| Compound | Symmetry | Case | Functional | Result |
|---|---|---|---|---|
| Lu2MoO6 | P2/c | (100) surface | r²SCAN+U | surface energy 1.16 J/m2 |
| barium nickel uranium oxide Ba$_{2}$NiUO$_{6}$ | Fm$\bar{3}$m | - | r²SCAN+U | volume 14.6 Å³/atom |
| tungsten molybdenum oxide WMo$_{2}$O$_{6}$ | P$\bar{3}$1m | - | r²SCANh | net magnetic moment 0.00 μB/atom |
| titanium selenide TiSe$_{5}$ | Fmm2 | - | r²SCAN+D4 | transmittance of daylight through a film 10 nm thick 44 %; width of the hyperbolic range of photon energy 0.00 eV; chroma C* 9; lightness L* 72; redness a* 4; yellowness b* 8 |